First-principles data

formula, space group, theory, mean distance from the Na site to its 4 nearest neighbours [Å]
ordered NaGaSTe0.5Se0.5, #6, DFT-PBEsol, 2.860